First-principles data

formula & space group & system & functional & lowest optical phonon frequency at Γ (imaginary shown as negative) [1/cm] \\
\hline
WTiSi3C5 & P3m1 & under uniaxial strain of -1.6% in the [11-20] direction & DFT-PBEsol & 67.82 \\
SnCd2ZnO4 (tin cadmium zinc oxide) & Imma & - & DFT-PBEsol & -102.8 \\